Computed values

Calculations on the neutral V_Ga defect in Hf4GaN2 (P2_1/m) (28-atom supercell, referenced to the pure elements) with HSE (remark: doubtful: it includes the strain energy of another functional's geometry) yield an energy of formation of 1.79 eV.